{"formula": "W5Mo2C7", "sg": "Cm", "case": "neutral H interstitial, 42-atom cell, from the pure elements", "xc": "GGA-PBE", "defect formation energy [eV]": 0.7}
{"formula": "Ti2PtNiSi2", "sg": "Pmc21", "case": "neutral Si vacancy (site 2 of 2), 24-atom cell, from the pure elements", "xc": "r²SCAN", "remark": "doubtful: it includes the strain energy of another functional's geometry", "defect formation energy [eV]": 3.3}